Computed values

| Compound | Space group | System | Functional | Remark | Energy of formation [eV] |
|---|---|---|---|---|---|
| trigonal BeAcGeH | P3m1, #156 | V_Ge[0] defect, relative to the pure elements, supercell of 36 atoms | r2SCAN | - | 3.7 |
| monoclinic Ge6SSeTe4 | Pm, #6 | Se_i[0] defect, relative to the pure elements, supercell of 24 atoms | BEEF-vdW | doubtful: it includes the strain energy of another functional's geometry | 1.5 |
| HfZr4Se10 | C2/m | neutral Se vacancy (site 3 of 5), 30-atom cell, from the pure elements | r²SCAN+D3(BJ)-ATM | - | 3.5 |
| orthorhombic Pd3ZnO6 | Cmmm, #65 | V_Pd[0] defect (6-fold site), relative to the pure elements, supercell of 40 atoms | PET-OMat-S (machine-learned potential) | - | 4.7 |